Mo-Ir compound Mo7Ir (space group Pm-3) / LDA (remark: doubtful) / density of states within about 0.2 eV of the Fermi energy: 0.723 states/eV per atom
Ni-Pd-Al compound NiPd4Al5 (space group P4/mmm) / r2SCAN / density of states within about 0.2 eV of the Fermi energy: 0.314 states/eV per atom
SrPdRhGe2 (space group I-4m2), on the lattice of CaPdRhGe2 / PBEsol / density of states within about 0.2 eV of the Fermi energy: 0.626 states/eV per atom / intraband plasma frequency ωp (isotropic average): 4.136 eV / in-plane Drude plasma frequency: 3.987 eV / Drude plasma energy ħω_p along the c axis: 4.420 eV / orientationally averaged ρλ figure of merit: 13.33 10⁻¹⁶ Ω m² / ρ0λ within the basal plane: 12.47 10⁻¹⁶ Ω m²
Mg-Pd-Al compound Mg2Pd2Al (space group Immm), +1.5% uniaxial strain along [001], other dimensions held / r2SCAN / density of states within about 0.2 eV of the Fermi energy: 0.366 states/eV per atom / total energy per atom referenced to zero strain: 1.201 meV per atom / axial stress under uniaxial loading (tensile positive): 1.530 GPa
Ta-Fe-Co-Cu compound Ta2FeCoCu4 (space group Cmmm) / LDA / density of states within about 0.2 eV of the Fermi energy: 0.497 states/eV per atom
Ta-Pt compound TaPt5 (space group Cmmm), at 8 GPa / rVV10 / density of states within about 0.2 eV of the Fermi energy: 0.731 states/eV per atom
CSi3 (space group P-6m2) / PBEsol / density of states within about 0.2 eV of the Fermi energy: 0.252 states/eV per atom
Ti-V-Ru compound TiV2Ru (space group F-43m), at 6 GPa / r2SCAN / density of states within about 0.2 eV of the Fermi energy: 1.096 states/eV per atom / average electron speed at the Fermi level: 3.914 10⁵ m/s
vanadium nickel silicide (VNiSi) (space group P6_3/mmc) / AM05 / density of states within about 0.2 eV of the Fermi energy: 0.934 states/eV per atom
Zr3S4Te2 (space group P-3m1), -1% biaxial strain in the (0001) plane / r²SCAN-L / density of states within about 0.2 eV of the Fermi energy: 0.240 states/eV per atom
Mg-Zr-Zn compound MgZrZn (space group P4/nmm) / HSE12s / density of states within about 0.2 eV of the Fermi energy: 0.516 states/eV per atom
ordered Hf1.5Ti0.5Pd (space group P4mm), -2.4% biaxial strain in the (001) plane, other dimensions held / HSE06 / density of states within about 0.2 eV of the Fermi energy: 0.515 states/eV per atom / total energy per atom referenced to zero strain: 21.75 meV per atom / mean in-plane stress σ∥ (positive = tensile): -8.381 GPa
ordered YMn2Sn0.5Si1.5 (space group Amm2) / r2SCAN / density of states within about 0.2 eV of the Fermi energy: 0.530 states/eV per atom / spin polarization around the Fermi energy: -15.90 % / largest atomic spin magnetic moment: 2.560 μB
TaCuGeSi (space group P4/nmm), on the lattice of HfCuGeSi / PBEsol / density of states within about 0.2 eV of the Fermi energy: 0.245 states/eV per atom
Cd-Au-Sn compound CdAu2Sn (space group Fm-3m) / r2SCAN / density of states within about 0.2 eV of the Fermi energy: 0.357 states/eV per atom / average electron speed at the Fermi level: 11.89 10⁵ m/s / intraband plasma frequency ωp (isotropic average): 8.219 eV / orientationally averaged ρλ figure of merit: 9.026 10⁻¹⁶ Ω m²
Hf2TaCN2 (space group I4/mmm) / SCAN / density of states within about 0.2 eV of the Fermi energy: 0.249 states/eV per atom
Ni2CuIn (space group P4/mmm) / r2SCAN / density of states within about 0.2 eV of the Fermi energy: 0.338 states/eV per atom
Ta-Pt-Ni compound TaPt2Ni (space group I-4m2) / HSE06 / density of states within about 0.2 eV of the Fermi energy: 0.251 states/eV per atom / average electron speed at the Fermi level: 6.907 10⁵ m/s
Cu2HgPbS2Te2 (space group Fmm2) / HISS / density of states within about 0.2 eV of the Fermi energy: 0.024 states/eV per atom
Ga4AlN2As3 (space group R3m), +0.5% biaxial strain in the (0001) plane / rMS-RPBEl / density of states within about 0.2 eV of the Fermi energy: 0.100 states/eV per atom
MgSc2Pd3 (space group P4/mmm), +2.4% uniaxial strain along [110] / TPSS (remark: doubtful) / density of states within about 0.2 eV of the Fermi energy: 0.502 states/eV per atom
titanium monosilicide (space group P4/mmm) / MS2 (remark: doubtful) / density of states within about 0.2 eV of the Fermi energy: 0.464 states/eV per atom
Mg-Y-Ir-Ga compound MgYIr2Ga2 (space group P-3m1), -2% biaxial strain in the (0001) plane / SCAN+rVV10 / density of states within about 0.2 eV of the Fermi energy: 0.306 states/eV per atom / total energy per atom referenced to zero strain: 14.48 meV per atom / mean in-plane stress σ∥ (positive = tensile): -7.364 GPa
Ca2FeCo3Si2P2 (space group C2), -2.4% biaxial strain in the (001) plane / mTASK / density of states within about 0.2 eV of the Fermi energy: 0.404 states/eV per atom
LaNi2As2 (space group P-3m1) / HSE06 / density of states within about 0.2 eV of the Fermi energy: 0.434 states/eV per atom
LaY2In (space group P4/mmm) / rev-vdW-DF2 / density of states within about 0.2 eV of the Fermi energy: 1.003 states/eV per atom / average electron speed at the Fermi level: 2.908 10⁵ m/s
ordered HgS0.4Se0.2Te0.4 (space group C2/m) / r²SCAN-L / density of states within about 0.2 eV of the Fermi energy: 0.402 states/eV per atom
CV2 (space group P-3m1), +3.6% shear strain between [0001] and [1-100] / MS0 / density of states within about 0.2 eV of the Fermi energy: 0.429 states/eV per atom / average electron speed at the Fermi level: 2.449 10⁵ m/s / total energy per atom referenced to zero strain: 4.369 meV per atom / shearing stress: 1.343 GPa
Sn2GeSi (space group P3m1) / HSE06 / density of states within about 0.2 eV of the Fermi energy: 0.084 states/eV per atom / G_VRH: 35.72 GPa / polycrystalline Young's modulus (Hill): 88.81 GPa / elastic stiffness constant C11: 104.3 GPa / elastic stiffness constant C12: 36.07 GPa / elastic stiffness constant C13: 26.32 GPa
Zr6N2O (space group P-31m) / WC / density of states within about 0.2 eV of the Fermi energy: 0.859 states/eV per atom
Ti4C3N (space group Pm-3m) / LDA / density of states within about 0.2 eV of the Fermi energy: 0.221 states/eV per atom / G_VRH: 217.2 GPa / polycrystalline Young's modulus (Hill): 522.7 GPa / elastic stiffness constant C11: 622.5 GPa / elastic stiffness constant C12: 129.3 GPa / elastic stiffness constant C44: 199.5 GPa
Sr-Mg-Pd compound SrMg2Pd (space group R3m) / HSE06 / density of states within about 0.2 eV of the Fermi energy: 0.504 states/eV per atom / average electron speed at the Fermi level: 6.882 10⁵ m/s